CaIn2O4 (space group Fd-3m, no. 227)
functional: HSE06 hybrid DFT
calculated band gap E_g: 3.6 eV
measured: CaIn2O4 (Pnma): band gap 3.2 eV (powder, approximate, RuO2-loaded photocatalyst)

La3NiSn2 (space group Pnma)
functional: r2SCAN meta-GGA
calculated band gap E_g: 0.0 eV

L12 Cu3Au (space group Pm-3m, no. 221)
functional: r2SCAN meta-GGA
mass per unit volume: 12.38 g/cm³
energy above the convex hull of competing phases: -11 meV atom⁻¹
energy of cohesion: 3.81 eV per atom
Fermi-level density of states: 0.26 per eV per atom

double perovskite Sr2ZnMoO6 (space group I4/m, no. 87)
functional: r2SCAN meta-GGA
mass per unit volume: 5.79 g/cm³
energy above the convex hull of competing phases: 3 meV atom⁻¹
energy of cohesion: 5.37 eV per atom

Co2Ge (space group Pnma, no. 62), (210) surface
functional: r2SCAN meta-GGA
E_surf: 1.4 J/m2

FeSbO3 (space group Pnma, no. 62)
functional: r2SCAN+U
incompressibility: 154 GPa

InSiTe3 (space group P-31m, no. 162), start: r²SCAN, carriers: electrons
functional: G₀W₀@r2SCAN, with spin-orbit coupling where it matters, at 300 K
electron DOS effective mass (G0W0): 0.95 m_e

TaW3 (space group Immm, no. 71)
functional: r2SCAN meta-GGA
shear modulus μ: 131 GPa
modulus of elasticity in tension: 341 GPa

Ba2GeTe2Se2 (space group P2_1/m, no. 11)
functional: G₀W₀@r2SCAN (with r2SCAN's spin-orbit coupling added)
calculated lowest direct energy gap at the G0W0 level including spin–orbit interaction: 1.97 eV
calculated energy difference between the lowest direct and fundamental quasiparticle gaps (G₀W₀ including spin–orbit coupling): 0.00 eV

Te2O5 (space group P21)
functional: r2SCAN meta-GGA
mass per unit volume: 5.58 g/cm³
energy above the convex hull of competing phases: -7 meV atom⁻¹
energy of cohesion: 3.68 eV per atom
measured: density 5.69 g/cm³

chalcopyrite MgSiAs2
functional: diffusion Monte Carlo on cohesion (with LDA's fixed nodes, against r2SCAN)
DMC correction to the cohesive energy: -0.02 eV per atom

Bi2Fe4O9 (space group Pbam, no. 55)
functional: HSE06 hybrid DFT
total magnetic moment per atom: 0.0 μB per atom

columbite-type MgV2O6 (space group Pbcn)
functional: HSE06 hybrid DFT
calculated band gap E_g: 3.7 eV

SrCuTeF (space group P4/nmm, no. 129)
functional: HSE06 hybrid DFT
calculated smallest direct band-gap energy E_g,dir: 2.54 eV
calculated band gap with SOC: 2.33 eV

zinc-blende BeSe
functional: r2SCAN meta-GGA
volume: 17 Å³/atom

MnCo3Si4 (space group R3, no. 146)
functional: PBEsol+DMFT at 600 K with a fixed double counting, paramagnetic
paramagnetic DMFT band gap: 0.0 eV
DMFT quasiparticle mass enhancement m*/m_b: 1.46
γ_DMFT per f.u.: 23.2 mJ/(mol K²)
largest instantaneous local magnetic moment along one axis from DMFT: 1.84 Bohr magnetons
maximum single-axis long-lived local moment of the paramagnetic phase from DMFT: 0.48 Bohr magnetons